Simulation summary

We ran PBEsol ΔSCF on r2SCAN+rVV10 geometries on a C atom (in CH3Al; bonded to 3 H and Al) of reacted AlHMe2 (split into CH4Al (on Si) and CH3 (on Si)) on bare Si(100) slab with p(2×2) dimer buckling (adsorbed at a surface density of 0.85 × 10¹⁴ per cm²) (remark: not checked against measurements; other products may be lower) and found that its core-level C 1s binding-energy shift (relative to C bonded to 3 H and Al in gaseous AlHMe2) is -0.97 eV.
When the surface reaction CH3CCCCH_ads → CH2CCCCH_ads + H_ads on single-crystal Mo(110) is calculated with harmonic transition-state theory on rev-vdW-DF2 (remark: this method missed its lab check on barriers), the log₁₀ of the forward rate constant k_f (s⁻¹) at 200 °C is 7.6, the log₁₀ of the forward rate constant k_f (s⁻¹) at 300 °C is 8.5, the log₁₀ of the forward rate constant k_f (s⁻¹) at 400 °C is 9.2, the log₁₀(k_−1/s⁻¹), reverse step, per site with θ = 1 for each reacting adsorbate, T = 300 °C is 7.9 and the log10 of the reactive sticking coefficient at 300 °C is 0.0.
When a suspended 1.26 nm diameter [110]-oriented nanowire of WSi2 (tungsten silicide) [I4/mmm] (wire stoichiometry W14Si28, 42 atoms in the 1D unit cell) is calculated with r²SCAN (remark: magnetic here, unlike the bulk, perhaps spuriously; functionals differ widely on its moments; its moments gain little, and may vanish with more k-points), the DOS at E_F is 0.317 states/(eV atom).
We ran r2SCAN on r2SCAN+rVV10 geometries on an O atom (bonded to Ru, and to Zn of the surface) of intact adsorbed RuO4 on bare a-InGaZnO4 (adsorbed at a surface density of 0.86 × 10¹⁴ per cm²) (remark: one small patch, and a learned potential made the glass) and found that its net Bader charge of the oxygen atom in the ground state is -0.69 e.
When the entrance-channel complex of the gas-phase NiCl2 + NH3 → NiH(NH2)Cl2 oxidative addition (on the triplet surface) is calculated with r2SCAN-D4//ωB97X-D3(BJ) (remark: not checked against measurements), the enthalpy at 298 K with respect to the infinitely separated reactants is -120.8 kJ/mol.
We ran PBE0-D3(BJ)/SMD//B3LYP-D4 with no outer waters on the aqueous conversion of [Ta(O2)2(OH)3]²⁻ (distorted pentagonal bipyramidal, singlet, ligand bound by 4 O) to [Ta(HO2)(O2)(OH)4]²⁻ (pentagonal bipyramidal, singlet, ligand bound by 3 O, protonated at O) (balanced by liquid water; ligand, in any protonation state: peroxide) (remark: not checked against measurements) and found that its standard Gibbs energy change (ΔG°, 25 °C) is 21.7 kJ/mol.
We ran HSE06-D3(BJ)//r2SCAN+rVV10 with a CCSD(T) cluster correction on the etch step (*N)2(*NH)Si(OCH3) + HF(g) → (*N)2(*NH)SiF + CH3OH(g) (HF replacing OCH3) on β-Si3N4(0001) with surface group densities of 6.0 nm⁻² for NH2 and 6.0 nm⁻² for NH (cell area 1.50 nm²) (remark: not checked against measurements) and found that its energy of adsorption before reaction (negative = favourable) is -0.61 eV, its overall reaction energy (isolated reactants to isolated products) is -0.42 eV, its energy change on forming the adsorbed products from the separated reactants is -0.82 eV and its desorption energy of the gas-phase product is 0.40 eV.
We ran B2GP-PLYP-D3(BJ)//ωB97X-D3(BJ) on the gas-phase electron-impact dissociative ionization TiOI + e⁻ → I⁺ + TiO + 2e⁻ (remark: not checked against measurements; includes a large, rough spin-orbit shift) and found that its thermochemical threshold at 0 K is 13.60 eV.
We ran r²SCAN on Se solute atom at an Ti lattice site near the I2 SF on (0001) of Ti (titanium) [P63/mmc] (remark: this method probably overstates the magnetism) and found that its nearest-neighbour distance of Se at the site closest to the fault plane is 2.844 angstrom, its nearest-neighbor distance of Se far from the fault is 2.855 angstrom and its ΔV_rel at a site remote from the fault plane is -4.8 Å^3.
We ran CCSD(T)//ωB97X-D3(BJ) on the gas-phase dissociative electron attachment e⁻ + Me-amd → CH3NC(CH3)N + CH3⁻ (parent molecule: the neutral radical of the N,N'-dimethylacetamidinato ligand) (remark: not checked against measurements) and found that its thermochemical threshold at 0 K is 3.08 eV.
We ran HSE06 (partly with r2SCAN force constants) + T-matrix and Boltzmann transport on C-site Rh (Rh_{C}) in β-carborundum (+1 charge state, 1 × 10²⁰ defects per cm³, excluding phonon scattering by free carriers) (remark: the same calculation in r2SCAN missed its lab check on dopants that give free carriers; may not be converged in the phonon mesh; from a small supercell, whose images affect the defect strongly) and found that its lattice thermal conductivity κ_L at room temperature in the mass-only approximation for defect scattering is 210 W/(m K).
We ran GGA-PBEsol on a single Ru adatom on Ru(0001) with 25% of the surface-layer atoms replaced by Zr (remark: the same calculation in r2SCAN+rVV10 missed its lab check on metal adatoms; the added element's arrangement is assumed) and found that its ΔE_ads from the free atom (negative = exothermic) is -6.836 eV.